DFT results

gas-phase unimolecular decomposition of the GaOBr cation to GaO + Br⁺; ωB97M-V//ωB97X-D3(BJ) (remark: not checked against measurements); dissociation energy at 0 K: 4.90 eV
5-atom iridium cluster on an unsupported MoS₂ monolayer with one out of 16 upper-layer S atoms missing, lowest heaped or upright form; r2SCAN+rVV10; smallest Ir-Ir separation within the cluster: 2.37 angstrom; nearest-neighbour distance to surface S: 2.29 angstrom; net Bader charge of the cluster: 0.28 e; cluster net spin magnetic moment from Hirshfeld analysis: 2.7 Bohr magnetons; E_adh, frozen free-cluster reference (positive = bound): 8.75 eV
the reactant complex of the gas-phase oxidative addition Pt(CH3)2 + CH3CH2I → Pt(C2H5)(CH3)2I, singlet; PW6B95-D3(BJ)//ωB97X-D3(BJ) (remark: not checked against measurements); enthalpy relative to the separated reactants at 298 K: -65.9 kJ/mol
amorphous Si₃N₄ with surface densities of 4.3 NH₂ and 4.3 NH per nm², Mo(CO)6 adsorbed on a full inhibitor layer of benzotriazole (bound by benzotriazole + NH2* → C6H4N3* + NH3; 3.4 per nm²), less one molecule per cell,, 1.16 nm² cell, gas at 10 Pa; transition-state theory on rev-vdW-DF2//r2SCAN+rVV10 (remark: not checked against measurements; one patch of a glass that a learned potential made; the slab has a lower form; with estimated vibrations); base-10 logarithm of the equilibrium fractional coverage of the intact adsorbate at 250 °C, without reactions: -8.2
SrCu₂Si₂ (space group I4/mmm); r2SCAN + Boltzmann transport (remark: this method missed its lab check); a-axis phonon-limited resistivity at 673 K: 28.4 micro-ohm cm; electron-phonon resistivity at 673 K along [001]: 18.9 micro-ohm cm; orientationally averaged phonon-limited resistivity at 673 K: 24.3 micro-ohm cm
bond cleavage in gaseous MnOBr₂⁻ yielding MnOBr⁻ and a neutral Br atom; ωB97M-V//ωB97X-D3(BJ) (remark: not checked against measurements; spin-contaminated); dissociation energy at 0 K: 3.11 eV
MgO (space group Fm3̄m), (110) cleavage, cut between atomic planes 1.48 Å apart, with Mg and O outermost on both sides; r2SCAN (remark: not checked against measurements); Griffith work of fracture after relaxation in a 1×1 in-plane cell (both fracture surfaces together): 5.03 J/m^2; rigid decohesion energy (sum over both surfaces, no relaxation): 5.39 J/m^2; maximum traction under rigid separation: 36.3 GPa; separation δ at maximum traction: 0.56 angstrom; ideal work of separation per severed bond (no relaxation): 1.05 eV
w-AlN, Sn-on-Al substitution, net spin 1 μB at charge 0 and 0 μB at charge -1; r2SCAN (remark: one charge is never the lowest (negative U); such barriers missed their lab check, and real ones can be far lower); classical barrier for electron capture at charge state 0 (configuration-coordinate diagram): 0.01 eV; Marcus barrier height for electron trapping at the defect with charge 0: 0.00 eV; Marcus-theory energy barrier to hole capture, initial charge -1: 1.32 eV
Ru(C2H5)Cp adsorbed on Ru(10-15); rev-vdW-DF2; Bader charge on the adsorbate (net): -0.33 e; adsorption-induced work function change at a coverage of one adsorbate per 1.35 nm²: -0.70 eV; wavenumber of the stiffest harmonic adsorbate mode: 3108 cm-1
amorphous SiO2 with 4.1 Si-CH3 per nm², reacted atomic F (bonded to the surface, from which CH3 came loose), coverage 0.69 per nm²; r2SCAN on r2SCAN+rVV10 geometries (remark: one small patch, and a learned potential made the glass; other products may be lower); change in vacuum level on adsorption (after minus before): 0.26 eV
gas-phase reaction Si2H6 + NH3 → SiH3(NH2) + SiH4; r2SCAN-D4//PBE0-D3(BJ) (remark: not checked against measurements); reaction enthalpy at 298 K: -38.1 kJ/mol
gas-phase reaction ZnCl2 + H2S → ZnCl(SH) + HCl; ωB97M(2)//PBE0-D3(BJ) (remark: not checked against measurements); reaction enthalpy at 298 K: 29.3 kJ/mol